{"formula": "NbLaPb2O6", "sg": "C2/m", "xc": "r2SCAN", "lattice parameter a [Å]": 10.05, "unit-cell parameter b [Å]": 5.898, "lattice constant c [Å]": 6.285, "density [g/cm³]": 7.917, "average nearest-neighbor distance [Å]": 2.126, "β (conventional cell) [°]": 123.3}
{"formula": "CuAu-ordered copper indium disulfide", "sg": "P-4m2", "case": "biaxial ε∥ = -1.6%, (001) plane", "xc": "r2SCAN", "photon energy at which the absorption coefficient reaches 10 μm⁻¹ [eV]": 1.988, "reflectance at 589 nm [%]": 26.27, "refractive index at 589 nm": 2.978, "imaginary refractive index (589 nm)": 0.575, "refractive index at 193 nm": 2.301, "imaginary refractive index (193 nm)": 2.078, "experimental value": "unstrained CuInS2 (chalcopyrite, I-42d): refractive index = 2.6"}
{"formula": "Zr2PdMn3Al2", "sg": "P3m1", "xc": "SevenNet-0 (machine-learned potential)", "average volume per atom [Å³ per atom]": 15.9}
{"formula": "YZrCo2", "sg": "P4/mmm", "xc": "MS0", "calculated band gap [eV]": 0.00}